Calculated properties

| Crystal | System | Functional | Remark | Lower estimate of log10 of the relative uptake rate, Mo(110) vs. SiO2, at T = 250 °C | Upper bound on log10 of the uptake-rate ratio, Mo(110) to SiO2, at 250 °C |
|---|---|---|---|---|---|
| clean molybdenum (110) versus OH-terminated amorphous SiO2 (4.1 OH/nm²) | initial uptake of MoCl5 after the inhibitor butanoic acid (100 Pa; a full layer wherever it stays), 10 Pa precursor partial pressure | transition-state theory on rev-vdW-DF2//r2SCAN+rVV10 (no better than guessing on published processes) | this method missed its lab check on sticking probabilities; first steps on ideal surfaces, not a film's selectivity; one patch of a glass that a learned potential made; the limits are for a further step that takes 1 s or no time; the slab has a lower form; this approach missed its lab check on selectivity; uptake on SiO2 is rough | 3.7 | 21.3 |